| Formula | System | Theory | Remark | Relaxation volume of the defect with charge 0 [Å^3] | Slope of the defect formation energy versus biaxial strain in the (001) plane (tensile positive) for charge state 0 [meV/%] | Lowest slope of formation energy vs. tensile strain among defect orientations, uniaxial stress along [100], charge 0 [meV/%] | dE_f/dε for uniaxial stress ∥ [100] (ε > 0 in tension, q = 0, max. over orientations) [meV/%] |
|---|---|---|---|---|---|---|---|
| beta-trisilicon tetranitride | P-H pair (P_Si–H_i), most favourable atomic arrangement for each defect charge | HSE | not checked against measurements | 2.4 | -190 | -70 | -28 |